Computed values

DFT (r2SCAN) gives Fe3CoPdNi intermetallic (space group Pm) a D(E) averaged from about 0.4 eV below to about 0.4 eV above E_F of 0.758 states/eV per atom, a spin polarisation in the vicinity of the Fermi level of -66.64 % and a max. atomic spin moment m_s of 3.021 Bohr magnetons.